Q: What does PBEsol give for rhombohedral intermetallic AgCu8 (space group #148)?
A: The average DOS within approximately ±0.2 eV of the Fermi level is 0.299 states/eV per atom and the E − E(I4/mmm) is 8.59 meV/atom.